First-principles data

formula; symmetry; system; theory; electron affinity [eV]
InAgTe2; P-421m; (100) surface, 7.3 Å film; GGA-PBE; 4.31